Computed values

According to r²SCAN+rVV10, monoclinic RbIn2TaCl8 (P2/m) has a [101] hole mass of 0.46 m_0, a m_h* along b of 0.75 m_0 and a hole mass along an axis tilted 13° from [10−1] of 14 m_0.
At the r2SCAN meta-GGA level, monoclinic Ba2SrPuO6 (P21/c) shows a m_h* along b of 3.9 m_0 and a hole effective mass along c of 7.7 m_0.
At the r²SCAN+rVV10 level, triclinic C12H9BrN2O2S (P-1) shows a hole mass along an axis tilted 7° from [01−1] of 1.7 m_0, a hole mass along an axis tilted 7° from [011] of 3.5 m_0 and a hole effective mass at 3° from the normal to the bc plane of 28 m_0.
At the r²SCAN+rVV10 level, I-Cu2MoS4 (I-42m) shows a m_h (∥ ab) of 1.1 m_0 and a hole effective mass along c of 1.3 m_0.
At the r²SCAN+rVV10 level, orthorhombic Rb2PtS2 (Cmc21) shows an a-axis hole mass m_h,a of 0.79 m_0, a hole effective mass along c of 2.2 m_0 and a m_h* along b of 6.5 m_0.
At the r2SCAN meta-GGA level, orthorhombic NbO(AsO4) (Pna21) shows a hole effective mass along c of 5.5 m_0, a m_h* along b of 7.1 m_0 and an a-axis hole mass m_h,a of 24 m_0.
According to r²SCAN+U, orthorhombic LiMn(HPO4)2 (P21212) has a m_h* along b of 1.7 m_0, an a-axis hole mass m_h,a of 1.8 m_0 and a hole effective mass along c of 3.8 m_0.
According to r²SCAN+rVV10, BaAg2SiSe2S2 (C2) has a hole effective mass at 13° from the normal to the bc plane of 0.71 m_0 and a hole mass m_h (⊥ to that direction) of 0.42 m_0.
At the r²SCAN+rVV10 level, RbInIBr (P4/mmm) shows a m_h (∥ ab) of 0.56 m_0 and a hole effective mass along c of 0.19 m_0.
According to r2SCAN meta-GGA, tetragonal La3GdO4Br4 (P4mm) has a m_h (∥ ab) of 3.2 m_0 and a hole effective mass along c of 2.9 m_0.
At the r²SCAN+rVV10 level, RbPuGeSe3 (P21/m) shows a m_h* along b of 2.2 m_0 and a [101] hole mass of 11 m_0.
According to r²SCAN+rVV10, rhombohedral CsScTeSe (R3m) has a m_h (∥ ab) of 0.40 m_0.
At the r²SCAN+U+rVV10 level, orthorhombic Fe3Sb2O4Br4 (Cmce) shows an a-axis hole mass m_h,a of 24 m_0.
At the r²SCAN+rVV10 level, C5H6N3NaO7 (P21/m) shows a m_h* along b of 3.5 m_0 and a [10−1] hole mass of 7.1 m_0.
At the r²SCAN+rVV10 level, monoclinic PSe (C2/m) shows an effective mass of holes at 3° to the c-axis of 0.41 m_0, a m_h* along b of 1.4 m_0 and a hole effective mass at 3° from the normal to the bc plane of 1.6 m_0.
According to r²SCAN+U+rVV10, triclinic Fe(CO3)(SO4) (P-1) has a m_h* (11° from a) of 12 m_0 and a hole mass along an axis tilted 19° from [1−11] of 28 m_0.
At the r²SCAN+U+rVV10 level, monoclinic AgMnF4·4H2O (P21/m) shows a m_h* along b of 1.5 m_0.
According to r²SCAN+rVV10, C3H12BN (R3m) has a m_h (∥ ab) of 11 m_0 and a hole effective mass along c of 2.5 m_0.
At the r2SCAN meta-GGA level, tetragonal NaCu2CmF8 (I422) shows a m_h (∥ ab) of 30 m_0 and a hole effective mass along c of 21 m_0.
At the r²SCAN+rVV10 level, orthorhombic In3(BF4)F2 (Cmcm) shows a hole effective mass along c of 0.45 m_0, an a-axis hole mass m_h,a of 1.7 m_0 and a m_h* along b of 4.5 m_0.
At the r2SCAN meta-GGA level, tetragonal KAuC2 (P4/mmm) shows a m_h (∥ ab) of 3.9 m_0 and a hole effective mass along c of 0.31 m_0.
According to r2SCAN meta-GGA, orthorhombic Sr2GaTiS5 (Cmc21) has an a-axis hole mass m_h,a of 4.7 m_0.
At the r²SCAN+rVV10 level, monoclinic trichlorosulfonium hexachloroantimonate (C2/m) shows a m_h* along b of 1.8 m_0, a m_h* (11° from a) of 13 m_0 and a hole effective mass at 11° from the normal to the ab plane of 33 m_0.
At the r2SCAN meta-GGA level, monoclinic LiCaGaN2 (P21/c) shows a hole effective mass at 14° from the normal to the ab plane of 0.84 m_0, a m_h* along b of 1.2 m_0 and a m_h* (14° from a) of 1.4 m_0.
At the r²SCAN+rVV10 level, monoclinic arsenic triselenide (P21/m) shows a hole effective mass at 23° from the normal to the bc plane of 0.26 m_0, a m_h* along b of 0.80 m_0 and a hole mass along an axis tilted 6° from [10−1] of 1.1 m_0.
According to r2SCAN meta-GGA, double perovskite Sr2InIrO6 has a hole effective mass at 27° from the normal to the bc plane of 5.3 m_0, a m_h* along b of 6.8 m_0 and a hole mass along an axis tilted 7° from [10−1] of 13 m_0.
At the r2SCAN meta-GGA level, PmO(OH) (P21/m) shows an a-axis hole mass m_h,a of 1.6 m_0, a m_h* along b of 1.7 m_0 and a hole effective mass m_h* normal to the (001) plane of 5.4 m_0.
At the r2SCAN meta-GGA level, KSrBO3 (P63/mmc) shows a m_h (∥ ab) of 1.5 m_0 and a hole effective mass along c of 14 m_0.
At the r²SCAN+rVV10 level, Ag2Hg2US6 (C2/m) shows a m_h* along b of 0.39 m_0, a hole effective mass at 3° from the normal to the bc plane of 1.5 m_0 and an effective mass of holes at 3° to the c-axis of 5.2 m_0.
At the r²SCAN+rVV10 level, C7H5CuN4S (P21/c) shows a hole effective mass along c of 1.4 m_0 and a m_h* along b of 17 m_0.
According to r2SCAN meta-GGA, orthorhombic NaPtUS3 (Cmcm) has a hole effective mass along c of 1.7 m_0, an a-axis hole mass m_h,a of 3.8 m_0 and a m_h* along b of 28 m_0.
At the r²SCAN+rVV10 level, rhombohedral LaInBr4 (R-3m) shows a m_h (∥ ab) of 2.5 m_0 and a hole effective mass along c of 3.4 m_0.